DFT results

Compound	Symmetry	Theory	Remark	Total magnetic moment per atom [μB per atom]
Li17MnTiTa17O36	Cm, #8	HSEsol	the magnetic order is undecided	0.07
BSe	P63/mmc	vdW-DF-cx	-	0.00
Mg14NiSn16SiP32	P1, #1	r2SCANh	-	0.00
TlInBr3	P21/c, #14	r2SCAN+rVV10	-	0.00
HfPd2Au	I4/mmm, #139	r²SCAN	-	0.00
SrMn15TeS15	Cm, #8	HSE	-	0.16
RbGaH3	P21/c, #14	r2SCANh	-	0.00
Cu8PdO9	C2/c, #15	HSE	-	0.00
BaAl4O7	Pnma, #62	r²SCAN	-	0.00
Zn4Be12PoSe15	R3m, #160	r2SCANh	-	0.00
La3Bi2Ga3O12	Ia-3d, #230	r2SCANh	-	0.00
Hf2Sn	I4/mmm, #139	r²SCAN	-	0.00
CdMn12Al7Si11O44(AsO4)	P1, #1	r2SCAN+U	the magnetic order is undecided	0.12
Ce6Cu2ZrO16	Fddd, #70	r2SCAN+U	-	0.00
Sc2ON	P4/mmm	r²SCAN	-	0.00
Ru2TaSn	I4/mmm, #139	r²SCAN	-	0.00